First-principles data

- AgSbSe3 (space group Cmcm): r2SCAN meta-GGA density of electronic states g(E) within roughly 0.2 eV on either side of the Fermi level 0.135 states/eV per atom
- trigonal Hf$_{2}$NbC$_{3}$ (space group P$\bar{3}$m1, No. 164), +1.6% uniaxial strain along [0001]: GGA-PBEsol density of electronic states g(E) within roughly 0.2 eV on either side of the Fermi level 0.269 states/eV per atom, strain energy per atom 4.365 meV atom⁻¹, tension-positive uniaxial stress 7.131 GPa
- orthorhombic BaPdZn$_{2}$Ga (space group Imm2, No. 44), at 2 GPa: r2SCAN+SOC density of electronic states g(E) within roughly 0.2 eV on either side of the Fermi level 0.453 states/eV per atom
- Ge2S3Te (space group P3m1): DFT-LDA density of electronic states g(E) within roughly 0.2 eV on either side of the Fermi level 0.366 states/eV per atom
- orthorhombic Ca$_{3}$Fe$_{2}$O$_{5}$ (space group Immm, No. 71): rVV10 density of electronic states g(E) within roughly 0.2 eV on either side of the Fermi level 0.460 states/eV per atom, spin polarization near E$_{F}$ -63.38 %, largest local spin magnetic moment μ$_{spin}$ 2.569 Bohr magnetons
- orthorhombic NbTiSi$_{2}$ (space group Pmn2$_{1}$, No. 31): HSE06 hybrid DFT density of electronic states g(E) within roughly 0.2 eV on either side of the Fermi level 0.390 states/eV per atom
- tetragonal BaCdGaGe$_{2}$ (space group I$\bar{4}$m2, No. 119): HSE06 hybrid DFT density of electronic states g(E) within roughly 0.2 eV on either side of the Fermi level 0.244 states/eV per atom
- AuCuSb (space group F-43m), on the lattice of AuSnSb: DFT-LDA density of electronic states g(E) within roughly 0.2 eV on either side of the Fermi level 0.424 states/eV per atom, Fermi-surface average of v$_{F}$ 7.853 10⁵ m/s
- TaNi6Zn (space group P-6m2): SCAN+rVV10 density of electronic states g(E) within roughly 0.2 eV on either side of the Fermi level 0.667 states/eV per atom
- tetragonal ZrZnIn$_{2}$ (space group P4/mmm, No. 123): r2SCAN meta-GGA density of electronic states g(E) within roughly 0.2 eV on either side of the Fermi level 0.240 states/eV per atom, Fermi-surface average of v$_{F}$ 8.903 10⁵ m/s
- tetragonal FePt$_{2}$Ni (space group P4/mmm, No. 123), -1.5% uniaxial strain along [001]: r2SCAN meta-GGA density of electronic states g(E) within roughly 0.2 eV on either side of the Fermi level 0.574 states/eV per atom, Fermi-surface average of v$_{F}$ 4.357 10⁵ m/s, spin polarization near E$_{F}$ -55.05 %, largest local spin magnetic moment μ$_{spin}$ 3.492 Bohr magnetons, strain energy per atom 1.677 meV atom⁻¹, tension-positive uniaxial stress -2.767 GPa
- Mo2MnVPt4 (space group Cmmm): r2SCAN+rVV10 (remark: doubtful) density of electronic states g(E) within roughly 0.2 eV on either side of the Fermi level 0.634 states/eV per atom, spin polarization near E$_{F}$ -3.55 %, largest local spin magnetic moment μ$_{spin}$ 3.642 Bohr magnetons
- orthorhombic Cu2GeSe3 (space group Imm2): DFT-LDA density of electronic states g(E) within roughly 0.2 eV on either side of the Fermi level 0.143 states/eV per atom
- Mg2Co3In (space group Cmmm), on the lattice of Mg2Rh3In: GGA-PBEsol (remark: doubtful) density of electronic states g(E) within roughly 0.2 eV on either side of the Fermi level 1.500 states/eV per atom, spin polarization near E$_{F}$ -48.26 %, largest local spin magnetic moment μ$_{spin}$ 0.883 Bohr magnetons
- tetragonal Cu$_{3}$Ag (space group I4/mmm, No. 139), on the lattice of Pd3Ag: HISS density of electronic states g(E) within roughly 0.2 eV on either side of the Fermi level 0.230 states/eV per atom, Fermi-surface average of v$_{F}$ 14.51 10⁵ m/s
- cubic Hf$_{4}$O (space group Pm$\bar{3}$m, No. 221): HSE06 hybrid DFT density of electronic states g(E) within roughly 0.2 eV on either side of the Fermi level 0.478 states/eV per atom